When ZnCuBa2 (R3m) (at 3 GPa) is calculated with r2SCAN+D3(BJ), the volume is 30 Å3/atom.
We ran r²SCAN on YMo2B6 (P6/mmm) and found that its theoretical bandgap energy is 0.0 eV.
When InPd5Se (P4/mmm) is calculated with r²SCAN, the phonon resistivity ρph perpendicular to c at T = 300 K is 36.56 μΩ·cm, the phonon-limited electrical resistivity ρc at 300 K is 26.08 μΩ·cm, the electron-phonon coupling constant λ is 0.346 and the electron mean free path (EMFP) at 300 K is 7.380 nm.
We ran MVS on Ge2Sn (I-4m2) and found that its theoretical bandgap energy is 0.7 eV.
We ran MACE-MPA-0 (machine-learned potential) on BiSnInPd3 (R3) (on the lattice of Au3InSnBi) (remark: without LO-TO splitting) and found that its ω_max(Γ) is 112 cm⁻¹.
In experiments on ScYO3 (cubic sesquioxide, Ia-3), the thermal conductivity is 4.1 W/(m K) (single crystal, undoped). We ran PET-MAD-S 1.6 (machine-learned potential) on ScYO3 (R-3) and found that its average κL at 300 K is 10.08 W/m-K, its phonon thermal conductivity κph in the plane normal to c at 300 K is 9.672 W/m-K, its c-axis phonon thermal conductivity κph at T = 300 K is 10.90 W/m-K and its average lattice thermal conductivity of the isotopically pure crystal at 300 K is 10.08 W/m-K.
We ran HSE on HfZr3Ag8 (Immm) and found that its theoretical bandgap energy is 0.0 eV.
We ran HSE on epsilon-Fe3N (remark: doubtful) and found that its lowest Γ-point phonon frequency excluding acoustic modes (imaginary reported as negative) is -92.64 cm⁻¹.
We ran WC on MoTa2ZrB4 (Pmm2) and found that its DOS within ~0.2 eV of EF is 0.215 states/eV per atom.
When ordered Ga0.4Al0.6P0.8As0.2 (Imm2) is calculated with HSE, the volume is 21 Å3/atom.
We ran LDA on B4P2AsSb (Amm2) (remark: doubtful: it includes the strain energy of another functional's geometry) and found that its E_form is 0.0 eV per atom.
When ordered In0.5Al0.5S (C2/c) is calculated with r²SCAN (remark: doubtful), the mh* (harmonic average over directions) is 0.644 m_0.